At the DFT-r2SCAN level, the (100) surface of TaRuRhZn (F-43m) (ending in half a plane of RuRh over TaZn) shows a shift of the outer Ru atoms toward the vacuum, relative to the slab midplane of -0.25 angstrom and a shift of the outer Rh atoms toward the vacuum, relative to the slab midplane of -0.24 angstrom.

According to DFT-HSE06, the orthorhombic BiSbS$_{3}$ (100) surface (Pnma) (S-terminated, with Sb beneath, from the bulk band edges) has an E$_{vac}$ − E$_{CBM}$ of 4.26 eV.

At the DFT-HSE06 level, the cubic Mg$_{3}$NF$_{3}$ (100) surface (Pm$\bar{3}$m) (Mg$_{2}$NF-terminated, with MgF$_{2}$ beneath, from the bulk band edges) shows an E$_{vac}$ − E$_{CBM}$ of 0.40 eV.

At the r2SCAN+rVV10 level, the tetragonal La$_{2}$SbN (001) surface (P4/nmm) (La-terminated, with Sb beneath) shows a mean of the two principal surface stresses (tension positive) of 0.5 N/m.

According to r2SCAN with HSE06 band edges, a Li-on-Sr substitution in α-NaFeO2-type SrHfN$_{2}$ (in the growth that favours it most) has a ΔE$_{f}$(q = +3) with the Fermi energy at the VBM of 0.42 eV, a ΔE$_{f}$(q = +2) with the Fermi energy at the VBM of 0.99 eV and a ΔE$_{f}$(q = -1) with the Fermi energy at the VBM of 1.38 eV.

According to r2SCAN+rVV10, the (100) surface plane of triclinic SeS$_{2}$ (selenium disulfide) (P1) (S-terminated, with S and S beneath and, on the other side, S-terminated, with 2 Se beneath) has a surface energy γ̄ (mean of top and bottom surfaces) of 0.11 J/m^2 and an isotropic part of the mean tensile surface stress of 0.1 N/m.

According to r2SCAN with HSE06 band edges, interstitial Bi in alpha-bismuth tetratitanate (in the growth that favours it most) (remark: further charges may be stable) has a formation energy ΔE$_{f}$ with the Fermi level at the center of the bandgap of 1.57 eV.

According to r2SCAN with HSE06 band edges, an Al-on-Si substitution in monoclinic Ag$_{2}$CdSiSe$_{2}$S$_{2}$ (C2) has an E(0/−1) - E$_{VBM}$ of 0.15 eV and an E$_{CBM}$ - E(0/−1) of 1.57 eV.

At the DFT-r2SCAN level, a defect pair of a Ti-on-Ga substitution and a Zr-on-Ga substitution in beta-gallium(III) oxide shows a complex binding energy for $\mathrm{Ti_{Ga}}^{•}$ + $\mathrm{Zr_{Ga}}^{•}$ ⇌ ($\mathrm{Ti_{Ga}}$-$\mathrm{Zr_{Ga}}$)$^{••}$ (positive if bound) of -0.27 eV and a complex binding energy for $\mathrm{Ti_{Ga}}^{×}$ + $\mathrm{Zr_{Ga}}^{•}$ ⇌ ($\mathrm{Ti_{Ga}}$-$\mathrm{Zr_{Ga}}$)$^{•}$ (positive if bound) of 0.12 eV.

According to DFT-HSE06, a configurationally random alloy of Cd$_{0.5}$Mg$_{0.5}$Se (P6$_{3}$mc) has a computed energy gap including spin-orbit interaction of 2.41 eV and a computed band gap bowing parameter of 0.47 eV.

At the DFT-r2SCAN level, NpMn2Si2 (I4/mmm) shows a closest Si–Si contact distance of 2.37 angstrom, a Mn–Si nearest-neighbor distance of 2.47 angstrom and a Np–Si nearest-neighbor distance of 3.09 angstrom.

According to DFT-r2SCAN, the (11-1) surface of Be2Sn2As3P (C2) (ending in As over Be, from the bulk band edges) has an E$_{vac}$ − E$_{CBM}$ of 4.09 eV.

According to DFT-r2SCAN, the double perovskite Ca$_{2}$ScSbO$_{6}$ (001) surface (Ca$_{2}$O$_{2}$-terminated, with 2 O beneath, from the bulk band edges) has an E$_{vac}$ − E$_{CBM}$ of 0.46 eV.

According to r2SCAN with HSE06 band edges, a vacancy on the Al sublattice in cubic ordered AlSb$_{0.125}$As$_{0.875}$ (F$\bar{4}$3m) (site 16e at 0.13 0.13 0.13) (remark: further charges may be stable) has an E(+3/+1) - E$_{VBM}$ of 0.33 eV, an E$_{CBM}$ - E(+3/+1) of 1.33 eV, an E(+1/−1) - E$_{VBM}$ of 0.75 eV, an E$_{CBM}$ - E(+1/−1) of 0.91 eV, an E(−1/−2) - E$_{VBM}$ of 1.04 eV and an E$_{CBM}$ - E(−1/−2) of 0.61 eV.

At the DFT-r2SCAN level, a neutral vacancy on the C sublattice in monoclinic Hf$_{5}$TaC$_{6}$ (C2/m) (site 8j at 0.25 0.34 0.75, C-rich) shows a formation energy of 1.41 eV.

According to r2SCAN+U, a configurationally random alloy of GdV$_{0.875}$Ga$_{0.125}$O$_{3}$ (Pnma) has an average first-neighbour V–O interatomic distance of 2.02 angstrom and an average first-neighbour Ga–O interatomic distance of 1.99 angstrom.

According to DFT-r2SCAN, a self-trapped electron polaron in monoclinic Ca$_{3}$Si$_{8}$P$_{14}$ (P2$_{1}$/c) (remark: no self-trapped carrier was found) has an E$_{ST}$ of 0.00 eV.

At the r2SCAN+rVV10 with HSE06 band edges level, N on Se's site in BaIn2Se4 (Fddd) (site 32h at 0.0 0.09 0.25) shows a photoluminescence linewidth at room temperature for recombination of a conduction-band electron with the defect in charge state 0 of 0.46 eV.

At the DFT-r2SCAN level, the (100) surface of CaPtSi3 (I4mm) (ending in CaPtSi3 over CaPtSi3) shows a shift of the outer Ca atoms toward the vacuum, relative to the slab midplane of -0.13 angstrom and a shift of the outer Pt atoms toward the vacuum, relative to the slab midplane of -0.17 angstrom.

According to DFT-r2SCAN, As hopping between interstitial positions in zinc-blende ZnTe (F$\bar{4}$3m) (q=-1) has an E$_{mig}$ for 3D diffusion of 0.39 eV.

At the r2SCAN+rVV10 with HSE06 band edges level, a Mg-on-In substitution in monoclinic InGa$_{2}$Sb$_{3}$ (Cc) shows an E(0/−1) - E$_{VBM}$ of 0.01 eV and an E$_{CBM}$ - E(0/−1) of 0.63 eV.

At the DFT-HSE06 level, the (100) surface plane of monoclinic Pd(NO$_{3}$)$_{2}$ (palladium(II) nitrate) (P2$_{1}$/c) (terminated by a half-occupied layer of O, with O beneath, from the bulk band edges) shows a valence band maximum below the vacuum level of 8.32 eV.

According to DFT-r2SCAN, the orthorhombic PrCuSn$_{2}$ (010) surface (Cmcm) (Sn-terminated, with Pr beneath) has a surface energy σ of 1.10 J/m^2.

According to DFT-HSE06, a N-on-S substitution in HP2-silicon disulfide (site 4e at 0.41 0.14 0.58) has an E(+1/0) - E$_{VBM}$ of 1.09 eV, an E$_{CBM}$ - E(+1/0) of 2.77 eV, an E(0/−1) - E$_{VBM}$ of 1.22 eV and an E$_{CBM}$ - E(0/−1) of 2.64 eV.

According to r2SCAN+rVV10 with HSE06 band edges, a Tl-on-Lu antisite defect in rhombohedral TlLuTe$_{2}$ (R$\bar{3}$m) (in the growth that favours it most) (remark: further charges may be stable; Its formation energy is below zero at every Fermi level, so either the crystal takes up this defect in bulk, or a competing phase that would limit it isn't listed) has a formation energy ΔE$_{f}$ with the Fermi level at the center of the bandgap of -1.14 eV.

According to PBE0, La on Hf's site next to Y on Hf's site in HfZrO4 (Pc) (an ordered alloy) (remark: the host may rearrange around La_Hf–Y_Hf(+2); the host may rearrange around La_Hf(+1); the host may rearrange around Y_Hf(+1)) has a complex binding energy for $\mathrm{La_{Hf}}^{•}$ + $\mathrm{Y_{Hf}}^{•}$ ⇌ ($\mathrm{La_{Hf}}$-$\mathrm{Y_{Hf}}$)$^{••}$ (positive if bound) of 0.84 eV.

At the r2SCAN+rVV10 level, a self-trapped electron polaron in monoclinic Bi(HSeO$_{3}$)(SeO$_{3}$) (Cc) shows an E$_{ST}$ of 1.14 eV, an E$_{c}$ − E$_{t}$ of 3.22 eV, a lattice deformation energy of 2.08 eV and a hopping energy barrier E$_{hop}$ of 0.89 eV.

According to r2SCAN+rVV10, a configurationally random alloy of Bi$_{1.917}$V$_{0.083}$Te$_{3}$ (R$\bar{3}$m) has an average volume per atom of 34.7 Å^3/atom.

At the DFT-HSE06 level, a Bi-on-Ba antisite defect in orthorhombic Ba$_{2}$BiInS$_{5}$ (Cmc2$_{1}$) (site 4a at 0 0.11 0) shows an E(+1/0) - E$_{VBM}$ of 1.92 eV and an E$_{CBM}$ - E(+1/0) of 0.35 eV.

According to DFT-r2SCAN, the (110) surface of AgPdF5 (Immm) (ending in half a plane of F over F and AgPdF2) has a surface energy σ of 0.30 J/m^2.

At the DFT-HSE06 level, the (110) surface plane of cubic NaH (sodium hydride) (Fm$\bar{3}$m) (NaH-terminated, with NaH beneath, from the bulk band edges) shows a valence band maximum below the vacuum level of 5.08 eV.

At the r2SCAN+U+rVV10 level, the triclinic MnInF$_{3}$ (010) surface (P$\bar{1}$) (F-terminated, with In beneath) shows a surface energy σ of 0.36 J/m^2.